DFT results

crystal & space group & case & functional & remark & result \\
\hline
monoclinic antimony(III) phosphate (SbPO$_4$) & P2$_1$/m & - & r2SCAN+rVV10 & - & computed VBM–CBM gap 4.55 eV \\
rhombohedral AlInZn$_3$O$_6$ & R3m & - & PBE0@PBE & - & computed widest gap in the density of states around E$_F$ 3.926 eV; computed HOMO-LUMO energy gap ΔE$_{HL}$ 3.926 eV \\
cubic AgLi$_3$ & Fm-3m & (1 1 0) surface plane, film 11.3 angstroms in thickness & PBE+D4 & doubtful & electronic DOS in a window of about ±0.2 eV centered on the Fermi energy 0.431 states/eV per atom \\
trigonal AlYN$_2$ & P3m1 & (11-20) surface plane, film 3.4 angstroms in thickness & PBEsol & - & VBM depth below vacuum 3.79 eV \\
monoclinic ZrHf$_2$S$_6$ & C2/m & ultrathin sheet, 1L & PET-OMat-S+D3(BJ) (machine-learned potential) & - & cleavage energy E$_{cl}$ 0.41 J m⁻² \\
La2Zn6Sn2Ge & Amm2 & - & r2SCAN & - & enthalpy of formation -0.44 eV/atom \\
trigonal CSi$_3$ & P3m1 & neutral carbon vacancy, 36-atom supercell & PBEsol & - & average outward displacement of the defect's nearest neighbors -0.235 Å; largest host-atom relaxation distance 1.484 Å \\
Si3N4 & - & (0001) film, about 7 Å thick & PBE & - & CBM depth below vacuum 3.79 eV \\
trigonal WTiN & P3m1 & (11-20) surface plane, film 4.5 angstroms in thickness & PBE & - & E$_{vac}$ − E$_F$ 3.37 eV \\
tetragonal ordered Ge$_{0.5}$Si$_{2.5}$N$_4$ & I-4 & sulfur dopant on a nitrogen site (next to 1 Ge and 2 Si), substitution level 1/16 & LAK & doubtful: it includes the strain energy of another functional's geometry & substitution energy E$_{sub}$ 5.29 eV \\
trigonal PbSbAsO$_6$ & P312 & - & LDA & - & volume 13.3 Å^3/atom \\
trirutile-type lithium hexafluorotitanate & - & (0 0 1) surface plane, film 4.5 angstroms in thickness & PBE & - & specific surface energy 0.25 J m⁻² \\
Ga4Al2P3SbAs2 & Cm & - & PBE & - & average bond length from As to its 4 closest atoms 2.483 Å; average bond length from Sb to its 4 closest atoms 2.604 Å \\
monoclinic Y$_2$La$_2$N$_3$F$_3$ & Pm & - & revPBE & - & computed VBM–CBM gap 2.10 eV \\
B2NP & Cm & - & PBEsol & - & average bond length from P to its 4 closest atoms 1.899 Å \\
monoclinic ordered Sn$_{0.25}$Ge$_{0.75}$O$_2$ & C2/m & - & r2SCAN & - & lattice parameter along the a axis 8.956 Å; cell parameter along the b axis 5.940 Å; unit-cell parameter c 4.514 Å; mass per unit volume 6.425 g/cc; mean NN distance 1.903 Å; cell angle beta (conventional cell) 90.81 ° \\